Calculated properties

Crystal  Case  Functional  Remark  Bond length O-Ga [Å]  Bond length O-In [Å]  Bond length O-Si (to the adsorbate) [Å]
InGaZnO4 (amorphous, bare surface)  surface O atom (bonded to Ga and In, and to Si of the adsorbate; 0.1 Å below the adsorbate-free surface's top heavy atom) beside intact adsorbed SiH3(NMe2), coverage 0.86 per nm²  r2SCAN+rVV10  one small patch, and a learned potential made the glass; at best metastable, as a reacted form is lower  1.83  2.12  1.80